We ran HSE06 on a neutral vacant Mg site (VMg) (site 2 of 2) in Mg2Sc3GaO8 (Cm, monoclinic) (supercell size: 28 atoms) and found that its computed largest gap near E_F is 2.988 eV, its computed highest occupied to lowest unoccupied eigenvalue gap is 1.349 eV, its total spin magnetic moment of the cell is 2 μ_B and its maximum atom-resolved spin moment is 0.623 μ_B.
When Nb substituting for Ta in TaPd5Al (P4/mmm) (1 in 4) is calculated with GGA-PBEsol, the DOS within ~0.4 eV of E_F is 0.468 states/eV per atom.
When Cd substituting for Cu in MnCo2CuN (P2/m) (1 in 6) is calculated with HSE06, the DOS within ~0.4 eV of E_F is 0.187 states/eV per atom, the spin polarisation in the vicinity of the Fermi level is -51.29 %, the total spin magnetic moment of the cell is 43.2 μ_B and the maximum atom-resolved spin moment is 3.600 μ_B.
We ran GGA-PBEsol on a neutral vacant In site (VIn) in BiInF6 (R-3, rhombohedral) (supercell size: 32 atoms) and found that its total spin magnetic moment of the cell is 3 μ_B and its maximum atom-resolved spin moment is 0.276 μ_B.